Task: estimate the r2SCAN+rVV10 result for w-GaN with Be at 6.25% of the metal sites and charge-balancing vacancies at 2.08% of the N sites (zero stress, one Ga₄₅Be₃N₄₇ special quasirandom structure (SQS), single-domain) (remark: this method missed its lab check).
Answer: piezoelectric strain coefficient d33 2.8 pm/V, piezoelectric strain coefficient d31 -1.4 pm/V, piezoelectric strain coefficient d15 -3.1 pm/V and d33,f with in-plane substrate clamping, along c 2.07 pm/V

Q: What does ωB97M-V/SMD//B3LYP-D4 give for the intermediate in the aqueous cleavage of the Ti-N bond of Ti(OH)3-NHTi(OH)3 (a cluster model of the oxidised surface of a nitride of Ti) by HF (3 further explicit waters, etchant at 1 mol/L, a path on which the metal first binds the new group; at this point: with the bond whole and a new group other than water on the metal)?
A: The Wiberg bond index of the Ti–N bond to the leaving group is 0.40, the intrinsic atomic orbital partial charge on the central titanium atom is 1.42 e, the net atomic charge of the leaving N from IAO population analysis is -0.94 e and the Ti-F Wiberg bond order (new bond) is 0.63.

Q: What does B3LYP-D4/C-PCM give for the first transition state in the aqueous cleavage of the Ge-H bond of Ge(OH)3-H by HF (3 further explicit waters, etchant at 1 mol/L, associative path; at this point: Ge-F forms and 2 H transfers)?
A: The Ge-H bond distance (bond to the leaving group) is 1.518 Å, the modulus of the imaginary frequency ωi is 133 cm-1, the forming Ge–F bond distance is 2.257 Å and the ∠(forming bond, bond to LG) is 79 deg.

Task: estimate the r2SCAN result for (112̄6)[11̄00] symmetric tilt grain boundary in hcp Ti (remark: not checked against measurements; r2SCAN puts another bulk phase lower; a lower structure may exist; may depend on the cell's size).
Answer: work of separation, W_sep 3.55 J m⁻²

Task: estimate the scalar-relativistic r2SCAN result for a free pair of neutral sodium and lanthanum atoms (lowest-lying state found, taken as positive with the positive pole at La).
Answer: electric dipole moment μ(r = 0.2 Å) -1.09 D, electric dipole moment μ(r = 0.25 Å) -1.79 D, electric dipole moment μ(r = 0.3 Å) -3.75 D, electric dipole moment μ(r = 0.35 Å) -3.36 D, electric dipole moment μ(r = 0.4 Å) -2.78 D and electric dipole moment μ(r = 0.45 Å) -1.10 D

Q: What does HSE06 give for a single O vacancy in the near-interface region of an amorphous Al₂O₃/(2̄01)-oriented β-Ga₂O₃ structure (layer: amorphous Al₂O₃, distance from interface 2: 5.4 Å, bonded atoms: 3 Al) (remark: one site in one model; one charge is only metastable; not converged with the cell's size; a lower structure may be missing; this method missed its lab check; includes rebonding)?
A: The 1D configuration coordinate offset ΔQ, charge states +2/0 is 15.7 amu^½ Å.

Task: estimate the r2SCAN ΔSCF on r2SCAN+rVV10 geometries result for a C atom (in a molecule with no bond to the surface; bonded to 3 H and Si; one of 3 alike) of intact adsorbed SiMe3(OMe) on a-SiO₂ (4.1 OH/nm²) (surface coverage 0.69 nm⁻²) (remark: not checked against measurements; one small patch, and a learned potential made the glass; the surface is metastable, as it has a lower form).
Answer: core-level C 1s binding-energy shift (relative to C bonded to 3 H and Si in gaseous SiMe3(OMe)) -0.42 eV, initial-state part of the C 1s shift (relative to C bonded to 3 H and Si in gaseous SiMe3(OMe)) 0.19 eV and final-state (screening) part of the C 1s shift (relative to C bonded to 3 H and Si in gaseous SiMe3(OMe)) -0.61 eV

Q: What does harmonic transition-state theory on optB88-vdW//rev-vdW-DF2 give for the reaction RhCp(CO)2* → Rh(CO)2* + (Cp)* on Rh(111) precovered with 3.8 NH per nm² (cell cross-section 1.57 nm^2) (remark: the same calculation in rev-vdW-DF2 missed its lab check on clean surfaces' barriers; DFT didn't follow the whole path; may be too fast, as any rise to the separated fragments isn't counted)?
A: The log10 k_fwd (s⁻¹) at 200 °C is 7.6, the log10 k_fwd (s⁻¹) at 300 °C is 8.4, the log10 k_fwd (s⁻¹) at 400 °C is 9.1 and the log10 γ (reaction probability per gas-phase collision with the surface, no blocking by the layer, 300 °C) is 0.0.

Q: What does r2SCAN+rVV10 give for a surface O atom (bonded to H and 2 Al, and to Ge of the adsorbate; donating 2 H bonds to O; 0.1 Å above the adsorbate-free surface's top heavy atom) beside intact adsorbed GeCl2 on hydroxylated α-Al₂O₃(0001) (15.3 bridging OH/nm²) (surface coverage 0.73 nm⁻²)?
A: The interatomic distance between bonded O and H atoms is 0.99 Å, the min. O-Al bond distance is 1.91 Å, the maximum O–Al bond length is 2.16 Å, the interatomic distance of the O-Ge bond (substrate to adsorbate) is 2.05 Å and the shortest H···O distance as hydrogen-bond donor is 1.98 Å.

Q: What does PBE0-D3(BJ)//ωB97X-D3(BJ) give for the gas-phase dissociative electron attachment e⁻ + ZnEt(OtBu) → Zn(OtBu)⁻ + C2H5 (remark: not checked against measurements)?
A: The thermodynamic threshold energy at 0 K is 1.23 eV.

Task: estimate the RPBE on r2SCAN+rVV10 geometries result for a polar o-phase (Pca21) Hf₀.₅Zr₀.₅O₂ (111) layer between two grounded Ir (111) contacts (film thickness 8 cation planes, chemically ordered alloy, face-centered cubic iridium strained in-plane to match the film, atomically sharp interfaces, single-domain state, P measured from cubic fluorite) (remark: the same calculation in HSE06 missed its lab check).
Answer: n-type Schottky barrier with polarisation pointing away from the interface 1.94 eV, n-type Schottky barrier with polarisation pointing towards the interface 2.07 eV, hole injection barrier at the electrode from which the polarization points away 2.19 eV and hole barrier height for polarization directed toward the interface 2.06 eV

Task: estimate the r2SCAN+rVV10 result for a shorted capacitor of polar (Pca21) Hf0.5Zr0.5O2 (111) between Ru(0001) electrodes (6 cation planes thick, ordered alloy, hcp Ru strained to fit the film, abrupt single-domain model, polarization counted from cubic fluorite, with Y in place of all the outermost cations and 1/2 O removed for each outermost cation at its top interface, polarized toward the top interface) (remark: not checked against measurements).
Answer: out-of-plane polarization ratio P_mid-film/P_bulk 112 %

Task: estimate the binary-encounter-Bethe (BEB) theory on Hartree-Fock orbitals with an ωB97M-V threshold result for gaseous RhBr4 (name: rhodium tetrabromide) (remark: not checked against measurements; its ionization threshold is unsure; Hartree-Fock's electronic state may differ from DFT's).
Answer: total electron-impact ionization cross section at 70 eV 18.7 Å², total electron-impact ionization cross section at 100 eV 17.9 Å², total electron-impact ionization cross section at 200 eV 13.9 Å², total electron-impact ionization cross section at 500 eV 8.01 Å² and total electron-impact ionization cross section at 1000 eV 4.82 Å²

Q: What does HSE06 on r2SCAN geometries give for a Ga atom (bonded to 4 O; 3.68 Å from the defect) at interstitial H (charge -1; as H on metal; nearest metals In at 1.9 Å, In at 2.0 Å, In at 2.8 Å, In at 3.1 Å and In at 3.4 Å) in amorphous indium gallium zinc oxide with an atomic ratio of In:Ga:Zn = 2:2:1 (remark: such values missed their lab check; a learned potential made the glass; usually not the lowest form at this charge)?
A: The gallium-71 quadrupolar coupling C_Q is 16.1 MHz.

Task: estimate the PBEsol ΔSCF on HSE06 geometries result for a Hf atom (bonded to 6 O at 2.10 to 2.34 Å and 1 Si at 2.83 Å; 1.9 Å from the defect's centre; 1.3 Å into the orthorhombic Hf0.5Zr0.5O2 from the interface) at an O vacancy (charge -1; spin moment 1 μB; 0.3 Å into the orthorhombic Hf0.5Zr0.5O2 from the interface) in a stack of Hf₀.₅Zr₀.₅O₂ (orthorhombic, (100) orientation) on SiO₂ (amorphous) (remark: atoms' shifts narrowly missed their lab check; one small model of the interface; the alloy is an ordered stand-in; the mean of any spin-split line; the frozen core made Hf's shifts 21% too large in test molecules).
Answer: Hf 4f CLS vs. the same atom with the defect absent -1.05 eV

Task: estimate the HSE06 on r2SCAN geometries result for an O atom (neighbours Ga at 1.85 Å (which has 3 O), Zn at 1.99 Å (4 O), In at 2.22 Å (6 O); 2.9 Å from the defect) at an O vacancy holding one H (charge 0; as H on metal; the missing O was bonded to 3 In and 1 Ga; nearest metals Zn at 1.7 Å, Ga at 1.8 Å, In at 2.5 Å, Zn at 2.9 Å and Zn at 3.5 Å) in amorphous indium gallium zinc oxide with an atomic ratio of In:Ga:Zn = 3:1:2 (remark: a learned potential made the glass; this form is never the stable one in HSE06).
Answer: s-projected atomic spin population (PAW sphere) 0.006 electrons and l = 1 projected spin population in the atom's PAW augmentation sphere 0.052 electrons

Task: estimate the r2SCAN result for an O atom (bonded to 2 In and 2 Zn; 2.92 Å from the defect) at interstitial H (charge +1; as a hydroxyl; nearest metals Zn at 2.3 Å, Zn at 2.4 Å, Zn at 2.8 Å, In at 2.9 Å and Zn at 2.9 Å) in amorphous In-Ga-Zn oxide (In:Ga:Zn = 4:2:3) (remark: not checked against measurements; a learned potential made the glass; without the cell's charged background, about 0.2 eV higher per unit of positive charge; with the core hole its sign may differ).
Answer: initial-state O 1s binding energy relative to the average for oxygen in the defect-free film -0.41 eV and initial-state O 1s core-level shift (CLS) from the same atom's binding energy in the pristine structure -0.08 eV

Task: estimate the rev-vdW-DF2 result for HCl adsorbed on Co(0001) (remark: this method missed its lab check on binding energies).
Answer: adsorption Gibbs free energy ΔG_ads(T, p) at T = 200 °C and p = 10 Pa, harmonic approximation 0.70 eV, adsorption Gibbs free energy ΔG_ads(T, p) at T = 300 °C and p = 10 Pa, harmonic approximation 0.89 eV and adsorption Gibbs free energy ΔG_ads(T, p) at T = 400 °C and p = 10 Pa, harmonic approximation 1.07 eV

Task: estimate the rev-vdW-DF2 result for AlF₂ adsorbed on the Pt (111) facet.
Answer: Bader net charge Q_ads 0.67 e, work function shift on adsorption at 1 adsorbate per 1.29 nm² 0.57 eV and maximum harmonic vibrational wavenumber of the adsorbate 836 cm-1

Q: What does optB88-vdW//rev-vdW-DF2 give for the reaction MoI2* + H* → MoI* + HI* on Si-terminated Mo3Si(110) (remark: this method puts whole depositions too far uphill)?
A: The reaction energy relative to isolated adsorbed species, without coadsorbate interactions is 1.39 eV.

Q: What does B2GP-PLYP-D3(BJ)//ωB97X-D3(BJ) give for the gas-phase dissociative ionization e⁻ + AlMe2(OH2) → AlMe2 + H2O⁺ + 2 e⁻ (remark: not checked against measurements)?
A: The thermodynamic threshold energy at 0 K is 12.96 eV.

Q: What does r2SCAN+rVV10 with PBEsol's Born charges and ε∞ give for perovskite-phase SrTiO₃ with La occupying 2 of the Sr sites and Sc occupying 2 of the Ti sites in 8 formula units (one quasi-random cell, stress-free, space group Cc, pseudocubic axes a ≤ b ≤ c, single domain at 0 K and fixed strain) (remark: this method missed its lab check; the cell is polar, so this may be a frozen ferroelectric's response; omits the quantum motion that keeps real SrTiO3 non-polar)?
A: The lowest principal value of the static dielectric constant κ is 71.2, the intermediate principal value of the static permittivity tensor is 71.6 and the maximum principal static relative permittivity is 89.1.

Q: What does scalar-relativistic r2SCAN give for a free pair of neutral fluorine and arsenic atoms (lowest-energy electronic solution found, vs. two non-interacting atoms) (remark: not checked against measurements)?
A: The pair interaction energy at an interatomic distance of 1 Å is 37.51 eV, the pair interaction energy at an interatomic distance of 1.1 Å is 19.00 eV, the pair interaction energy at an interatomic distance of 1.2 Å is 8.287 eV, the pair interaction energy at an interatomic distance of 1.3 Å is 2.162 eV, the pair interaction energy at an interatomic distance of 1.4 Å is -1.265 eV and the pair interaction energy at an interatomic distance of 1.5 Å is -3.097 eV.

Q: What does optB86b-vdW on r2SCAN geometries give for diffusion of interstitial Mn in ditantalum nitride (Ta₂N) [P3̄1m] (remark: not checked against measurements)?
A: The in-plane migration barrier, (001) plane is 1.00 eV, the Em (3D) is 1.39 eV, the dissolution energy of Mn at the rate-limiting saddle point (reference: bulk manganese) is 5.95 eV, the energy of the true interstitial relative to the lowest-energy configuration, in which it occupies a host site is 0.00 eV and the interstitial migration energy Em along a path that never takes a substitutional site is 1.00 eV.

Q: What does r2SCAN give for Ir on Al's site paired with interstitial Al in Al3Ir [P63/mmc] (lowest such form found) (remark: the crystal distorts easily, so it may depend on the cell; may depend on the cell's size)?
A: The relaxation volume in a 144-site supercell is 11.8 Å³.

Q: What does HSE06 on r2SCAN+rVV10 geometries give for polar orthorhombic (Pca21) Hf₀.₅Zr₀.₅O₂ with Ga on 6.25% of the cation sites and compensating vacancies on 1.56% of the O sites (epitaxially strained to the (001) plane of the polar phase at 0% biaxial strain, in its own lowest-energy orientation, single Hf₁₅Zr₁₅Ga₂O₆₃ SQS) (remark: not checked against measurements)?
A: The computed E_gap (counting any defect levels) is 5.14 eV.

Q: What does LAK on r2SCAN geometries give for an O atom (neighbours Ga at 1.83 Å (which has 3 O), In at 2.22 Å (5 O), In at 2.26 Å (6 O); 3.17 Å from the defect) at an O vacancy (charge +1; the missing O was bonded to 2 Ga and 1 Zn; nearest metals Ga at 1.8 Å, Ga at 1.8 Å, Zn at 2.7 Å, Ga at 3.5 Å and Zn at 3.5 Å) in amorphous indium gallium zinc oxide with an atomic ratio of In:Ga:Zn = 2:3:1 (remark: a learned potential made the glass; this form is never the stable one in HSE06)?
A: The s-projected atomic spin population (PAW sphere) is 0.004 electrons and the l = 1 projected spin population in the atom's PAW augmentation sphere is 0.128 electrons.

Task: estimate the DD-r2SCAN result for a K atom occupying a Zn lattice site in zinc oxide (ZnO) (N↑ − N↓ equivalent to 1 μB at q = 0 and 0 μB at q = -1) (remark: from an extrapolated curve; such values missed their lab check).
Answer: energy released on relaxing charge state 0 from the equilibrium geometry of charge state -1 to its own 0.77 eV and Huang–Rhys S of the final charge state 0 after a vertical transition at the geometry of charge state -1 28

Q: What does PBEsol on rescaled r2SCAN geometries give for an isolated [100] nanowire with a diameter of 0.6 nm, made of tantalum phosphide (TaP) [I4₁md] (6 atoms/cell, cell formula Ta₃P₃) (remark: this method missed its lab check on elements' work functions)?
A: The work function Φ is 4.10 eV.

Q: What does r2SCAN+rVV10 give for gadolinium and niobium co-doped tetragonal-phase ZrO₂ (P42/nmc), at 3.12% and 3.12% of cation sites, respectively (relaxed lattice parameters and positions (zero stress), one Zr₃₀GdNbO₆₄ SQS, no configurational averaging)?
A: The CN_eff(O) is 3.3 and the mean bond distance of O to its bonded neighbours is 2.149 Å.

Task: estimate the HSE06 ΔSCF on r2SCAN+rVV10 geometries result for a C atom (bonded to H and 2 N) of intact adsorbed imidazole on dimerized Si(100) (2×1) with a monolayer of Cl, one on each dimer atom (surface coverage 0.85 nm⁻²) (remark: not checked against measurements; a bond of the surface opens; less sure, as electrons probably drifted into a level that the hole pulls down).
Answer: core-level C 1s binding-energy shift (relative to C bonded to H and 2 N in gaseous imidazole) 0.90 eV

Q: What does transition-state theory on ωB97M-V//r2SCAN+rVV10 give for the reaction O-H* + MoO2Cl2 → O-MoO2Cl* + HCl on a-Ta₂O₅ (4.7 OH/nm²) (cell footprint 1.27 nm², gas pressure set to 10 Pa) (remark: r2SCAN+rVV10 missed its lab check on sticking probabilities; a higher saddle may lie on the way; a lower path may exist; a proton moves first, over the path's highest saddle; includes a surface proton's move; one patch of a glass that a learned potential made; other bonds change too; the slab has a lower form; with estimated vibrations)?
A: The log10 of net reaction events per site per second at 150 °C, disregarding competing reactions is 4.3, the log10 of net reaction events per site per second at 250 °C, disregarding competing reactions is 4.2, the log10 of net reaction events per site per second at 350 °C, disregarding competing reactions is 4.2 and the log10 of net reaction events per site per second at 450 °C, disregarding competing reactions is 4.1.